Calculated properties

trigonal TaGaN2 [P3m1, no. 156], at the lattice parameters of TaAlN2 by r²SCAN+D3(BJ)-ATM => bulk resistivity × MFP, basal plane 16.40 10⁻¹⁶ Ω m², ρλ along the c-axis 9.536 10⁻¹⁶ Ω m²